Computed values

zinc-blende CdSe (F-43m), -1.5% uniaxial strain along [110] by DFT (r2SCAN) => softest optical mode frequency at q = 0 (negative if unstable) 163.2 cm^-1
Al2GaAs3 (Imm2), external pressure of 1 GPa by DFT (PBEsol) => softest optical mode frequency at q = 0 (negative if unstable) 79.01 cm^-1, κ_l,avg (300 K) 40.69 W m⁻¹ K⁻¹, direction-averaged lattice contribution to the thermal conductivity at 300 K with every element isotopically pure 41.07 W m⁻¹ K⁻¹
SnCaO3 (R3c) by DFT (LDA) => softest optical mode frequency at q = 0 (negative if unstable) 186.7 cm^-1
Al5RuNbTi (P4/mmm) by PET-OMat-S (machine-learned potential) => softest optical mode frequency at q = 0 (negative if unstable) 65.57 cm^-1
WMgS4 (P2/c) by DFT (r2SCAN) => softest optical mode frequency at q = 0 (negative if unstable) 30.92 cm^-1
YPdHgGe2 (I-4m2) by hybrid DFT (HSE06) => softest optical mode frequency at q = 0 (negative if unstable) 52.25 cm^-1
Au5Ti (Cmmm) by hybrid DFT (HSE06) => softest optical mode frequency at q = 0 (negative if unstable) 54.59 cm^-1
Ni2B (I4/mcm), external pressure of 8 GPa by DFT (PBEsol) => softest optical mode frequency at q = 0 (negative if unstable) 170.4 cm^-1